Calculated properties

1. ZnVO3 (Pnma), (100) surface, 7.7 Å film: PBEsol magnetic moment 0.20 μB per atom
2. BaMnFeP<sub>2</sub> (barium manganese iron phosphide), (100)-cut slab, with a thickness of about 8 Å: PBEsol magnetic moment 0.63 μB per atom
3. intermetallic Sc<sub>3</sub>Co<sub>2</sub>RhPt<sub>6</sub> (C2/m): HISS magnetic moment 0.44 μB per atom
4. intermetallic Ag<sub>2</sub>RhAu (Cmmm): LDA magnetic moment 0.11 μB per atom
5. intermetallic CoCuInBi (Pmc2<sub>1</sub>), (010) face, 5.5 Å thick layer: PBEsol+SOC magnetic moment 0.16 μB per atom
6. CoCrILiO<sub>6</sub> (R3): HSE06 magnetic moment 0.30 μB per atom
7. Co<sub>2</sub>AlSi (cobalt aluminum silicide) (Fm-3m): BEEF-vdW magnetic moment 0.28 μB per atom
8. SrCoAsO6 (P312), (11-20) surface, 4.9 Å film: r2SCAN magnetic moment 0.22 μB per atom
9. Nb2VSe4 (C2/m), (010) surface, 6.9 Å film: PBEsol (remark: not the ground state) magnetic moment 0.37 μB per atom
10. PuIr<sub>2</sub>Si<sub>2</sub> (plutonium iridium silicide) (P4/nmm), (100) face, 4.1 Å thick layer: optB86b-vdW+SOC (remark: not the ground state) magnetic moment 0.99 μB per atom
11. intermetallic ZrTiCuAu<sub>3</sub> (Imm2): r2SCAN magnetic moment 0.16 μB per atom
12. ordered PuSb<sub>0.5</sub>P<sub>0.5</sub> (P4/mmm): r2SCAN magnetic moment 2.50 μB per atom
13. PdNiF<sub>2</sub> (palladium nickel fluoride) (R-3m), (11-20) face, 5.7 Å thick layer: PBEsol magnetic moment 0.39 μB per atom
14. Mg<sub>4</sub>NiO<sub>5</sub> (magnesium nickel oxide) (C2/m), (100) face, 8.6 Å thick layer: r2SCAN magnetic moment 0.23 μB per atom
15. Zr2VSe6 (R-3): HISS magnetic moment 0.11 μB per atom
16. intermetallic FeNi<sub>2</sub>, (001)-cut slab, t ≈ 9 Å, outermost Fe atoms replaced with Pt: HSE06 magnetic moment 1.27 μB per atom